DFT results

Q: What does GGA-PBEsol give for a neutral vacancy on the Ni sublattice (V_Ni) in NiCu₃ [I4/mmm] (32-atom simulation cell)?
A: The N(E) within ~0.4 eV of E_F is 0.562 states/eV per atom.

Task: estimate the GGA-PBEsol result for Ca₄Mg₆ZnIn₃ [P1].
Answer: volume per atom 25.8 Å³ per atom

Task: estimate the PET-OMat-S (machine-learned potential) result for In at the Pd position (In_Pd) (site 3 of 3) in YPd₆Cu₆ [C2/m] (1 of 12 replaced).
Answer: substitution energy E_sub -0.21 eV

Q: What does GGA-PBEsol give for a neutral vacancy on the Ag sublattice (V_Ag) in Sr₂Au₃Ag [Cm] (24-atom simulation cell)?
A: The N(E) within ~0.4 eV of E_F is 0.333 states/eV per atom.

Q: What does HSE06 give for C at the Ga position (C_Ga) (5-fold site) in Ga₂GeO₅ [Pnnm] (1 of 8 replaced)?
A: The computed E_gap (HOMO-LUMO) is 0.000 eV.

Task: estimate the HSE12s result for In at the Si position (In_Si) (site 1 of 3) in Y₂FePt₃Si₄ [C222] (1 of 12 replaced) (remark: doubtful: the average over energy may be far from the value at the Fermi level itself, and can even change the other way).
Answer: N(E) within ~0.4 eV of E_F 0.301 states/eV per atom

Q: What does r²SCAN give for Na at the Sr position (Na_Sr) in SrAg₅ [F4̄3m] (1 of 4 replaced)?
A: The N(E) within ~0.4 eV of E_F is 0.332 states/eV per atom.

Q: What does r2SCAN+D3(BJ)-ATM give for a neutral vacancy on the As sublattice (V_As) (site 4 of 8) in ordered Ga₀.₂₅Al₀.₇₅As [P3m1] (64-atom simulation cell) (remark: doubtful)?
A: The total magnetization of the cell is 1 Bohr magnetons.

Task: estimate the LDA result for a neutral As vacancy in Bi3AsS3 [P21/m] (28-atom cell, from the pure elements).
Answer: formation energy 1.26 eV

Q: What does mBEEF give for the (112̄0) facet of RbIrPoO₆ [P312] (5.5 Å thick)?
A: The highest spin magnetic moment among all atomic sites is 0.308 Bohr magnetons.

Task: estimate the GGA-PBEsol result for the (110) facet of Co₄Pt₅Zn [P4/mmm] (7.6 Å thick).
Answer: WF 5.15 eV

Task: estimate the r2SCAN+SOC result for Ta₁₅Sc₂Nb₁₃C₁₅ [Cm] (long dopant–dopant distance).
Answer: N(E) within ~0.4 eV of E_F 0.394 states/eV per atom